Be₂PtSe₃ (P-4m2) | r2SCAN meta-GGA | volume per atom 18.7 Å^3/atom
Li₅Bi₆ (Immm) | r²SCAN+rVV10 | volume per atom 24.8 Å^3/atom
Li₂PtTe (F-43m) | r²SCAN+rVV10 | volume per atom 16.2 Å^3/atom
AgAlCl₄ (I-42m) | r²SCAN+rVV10 | volume per atom 25.3 Å^3/atom